DFT results

compound & space group & case & functional & remark & result \\
\hline
methylated amorphous SiO2 (a model of SiOCH), with 2.8 Si-CH3 and 1.4 OH per nm² & - & (ethylcyclopentadienyl)(pyrrolyl)ruthenium adsorbed on a full inhibitor layer of bis(dimethylamino)dimethylsilane (bound by SiMe2(NMe2)2 + H* → SiC4H12N* + C2H7N; 0.7 per nm²), 1.45 nm² cell, gas at 10 Pa & transition-state theory on r2SCAN+rVV10 & not checked against measurements; one patch of a glass that a learned potential made; the slab may have a lower form; with estimated vibrations & log10 of the equilibrium fractional coverage of the molecular (non-dissociated) precursor state at 250 °C, ignoring its reactions -8.2 \\
the gas-phase dissociative electron attachment e⁻ + NbFCl2 → NbCl2 + F⁻ & - & - & ωB97M-V//ωB97X-D3(BJ) & not checked against measurements & thermochemical threshold E$_{th}$(0 K) 2.53 eV \\
orthorhombic Hf$_{0.5}$Zr$_{0.5}$O$_2$ capacitor with TiN(111) electrodes and an excess of 5.6 oxygen atoms per nm² & - & N atom (bonded to 6 Ti at 2.14 to 2.19 Å; 3.5 Å into the electrode from the electrode's outer plane that the polarization points towards) in a stack & r2SCAN ΔSCF & atoms' shifts narrowly missed their lab check; one small model of the interface; the oxide has a head-to-head domain wall & Fermi-level-referenced N 1s binding energy (calibrated with one measured line) 396.98 eV; N 1s chemical shift from the mean binding energy in the electrode interior 0.01 eV \\
orthorhombic La$_3$Pd$_4$Zn$_4$ & Immm, No. 71 & r2SCAN-relaxed structure, a < b < c & GGA-PBEsol & - & ballistic conductance per unit area across the (111) plane 0.487 ×10¹⁵ S/m² \\
amorphous indium gallium oxide with an atomic In:Ga ratio of 1:1 & - & O atom (bonded to 1 In and 2 Ga; to 1 In and 3 Ga without the defect; 2.75 Å from the defect) at an O vacancy holding one H (charge -1; as H on metal; the missing O was bonded to 3 In and 1 Ga; nearest metals In at 2.0 Å, Ga at 2.1 Å, In at 2.2 Å, In at 2.4 Å and Ga at 3.2 Å) & LAK on r2SCAN geometries & such values missed their lab check; a learned potential made the glass; it may ionize in a larger cell; metals trap two of the electrons, and in HSE06 such forms are almost never as stable as charge +1 & NQCC C_Q for ¹⁷O 3.12 MHz \\
vapor-phase elimination of atomic F from MgFCl to give MgCl & - & - & r2SCAN-D4//ωB97X-D3(BJ) & not checked against measurements & energy required to break the bond at T = 0 K 5.86 eV \\
cubic HfN & Fm$\bar{3}$m, No. 225 & tantalum diffusion via vacancies, Hf-site substitutional–vacancy pair, vacancy also on the Hf site & optB86b-vdW on r2SCAN geometries & the same calculation in r2SCAN missed its lab check & diffusion activation energy at constant vacancy concentration 4.59 eV \\
amorphous phase of In-Ga-Zn-O with 2:2:1 cation stoichiometry & - & 12 O atoms (those within 4 Å of the defect) at interstitial H (charge -1; as H on metal; nearest metals Ga at 1.6 Å, Ga at 2.4 Å, Zn at 2.5 Å, Zn at 3.0 Å and In at 3.5 Å) & r²SCAN & not checked against measurements; a learned potential made the glass; usually not the lowest form at this charge; includes a lasting rearrangement of the glass; without the cell's charged background, about 0.2 eV higher per unit of positive charge & mean O 1s binding energy shift in the initial-state approximation, relative to the same atoms without the defect -0.18 eV \\